r2SCAN gives Mn3RhPt4 in I4/mmm, #139 (remark: the magnetic order is undecided) a largest atomic moment of 4.14 μB, a magnetisation of 0.36 T, a size of the spin polarisation at Fermi level of 21 % and a lead of parallel spins over the best other order of -165 meV per magnetic atom.

r²SCAN+rVV10 predicts that Mn5P2Se2 in P63mc has a largest atomic moment of 4.35 μB, a magnetisation of 0.00 T and a lead of parallel spins over the best other order of -240 meV per magnetic atom.

r²SCAN+rVV10 predicts that BaMn2N2 in P-3m1 has a largest atomic moment of 3.33 μB, a magnetisation of 0.00 T and a size of the spin polarisation at Fermi level of 0.0 %.

r²SCAN+U predicts that Co2HCl3 in P6_322, #182 has a largest atomic moment of 2.18 μB, a magnetisation of 0.00 T and a lead of parallel spins over the best other order of -83 meV per magnetic atom.

r²SCAN+U gives NiCoF6 in P2_1/c, #14 a largest atomic moment of 3.09 μB, a magnetisation of 0.00 T and a lead of parallel spins over the best other order of -18 meV per magnetic atom.

r²SCAN+U gives Mn2FeNbO6 in R3, #146 a largest atomic moment of 4.15 μB, a magnetisation of 0.52 T and a lead of parallel spins over the best other order of -119 meV per magnetic atom.

r²SCAN+U+rVV10 predicts that NaMnF4 in P2/c, #13 (remark: the magnetic order is undecided) has a largest atomic moment of 3.25 μB, a magnetisation of 0.62 T and a lead of parallel spins over the best other order of 0.0 meV per magnetic atom. As measured, NaMnF4 (P21/c) has an ordered moment of 3.52 μB (for Mn, neutron diffraction).

r²SCAN+U predicts that LiCr3O8 in Pnnm, #58 has a largest atomic moment of 2.36 μB, a magnetisation of 0.00 T and a lead of parallel spins over the best other order of -12 meV per magnetic atom.

HSE06 gives Ca2CuFeN2 in P42/mcm a largest atomic moment of 2.56 μB, a magnetisation of 0.37 T and a lead of parallel spins over the best other order of 18 meV per magnetic atom.

r2SCAN predicts that Gd2Pt12B5 in P1, #1 (remark: the magnetic order is undecided) has a largest atomic moment of 6.99 μB and a lead of parallel spins over the best other order of -2 meV per magnetic atom.

r²SCAN+U gives V5F12 in P2, #3 a largest atomic moment of 2.24 μB, a magnetisation of 0.39 T and a lead of parallel spins over the best other order of -24.7 meV per magnetic atom.

r2SCAN predicts that Ca2Er6P7 in Fm-3m, #225 (remark: 4f moments left out) has a largest atomic moment of 0.02 μB, a magnetisation of 0.03 T and a size of the spin polarisation at Fermi level of 55 %.

r2SCAN gives Cs4NiFe3O8 in P-4, #81 a largest atomic moment of 3.47 μB and a magnetisation of 0.08 T.

PBE gives BaLa2CrS5 in I4/mcm a largest atomic moment of 2.82 μB, a magnetisation of 0.00 T, a size of the spin polarisation at Fermi level of 0.0 % and a lead of parallel spins over the best other order of -35 meV per magnetic atom.

r²SCAN+U predicts that VOClF in Ima2, #46 has a largest atomic moment of 0.75 μB, a magnetisation of 0.17 T and a lead of parallel spins over the best other order of 2.8 meV per magnetic atom.

r²SCAN+U predicts that Mg4Co2SiO8 in I4/mmm, #139 has a largest atomic moment of 2.56 μB, a magnetisation of 0.00 T and a lead of parallel spins over the best other order of -84.3 meV per magnetic atom.